{"formula": "substrate-free HfO2 film with a thickness of 6 cation layers, cut parallel to the (001) plane of the polar Pca21 crystal", "case": "polar axis c, 1×2 cell, with 2 × (OH⁻ added on the positive face and H⁺ added on the negative face), doped with 1 Y for Hf and 1 interstitial H per 52 Å² cell, dopants in the middle layers", "xc": "r2SCAN on r2SCAN+rVV10 geometries", "remark": "not checked against measurements; includes a lasting rearrangement of the host", "solution energy (taking up bixbyite Y2O3 and H2O and giving off monoclinic HfO2) [eV per Y]": -0.003}
{"formula": "substrate-free ZrO2 film with a thickness of 6 cation layers, cut parallel to the (100) plane of the polar Pca21 crystal", "case": "polar axis c, 1×2 cell, bare, doped with 2 Y for Zr and 1 O vacancy per 51 Å² cell, dopants in the second cation layer", "xc": "r2SCAN+rVV10", "remark": "not checked against measurements; the doped film is only metastable", "solution energy (taking up bixbyite Y2O3 and giving off monoclinic ZrO2) [eV per Y]": 0.520, "change on doping in the vacuum-level step (face near the dopants minus far face) [eV]": -0.40}